{"compound": "InGa2P2As", "space_group": "Imm2", "system": "(010) surface, 4.0 Å film", "method": "DFT (PBEsol)", "γ_surf [J/m^2]": 0.59}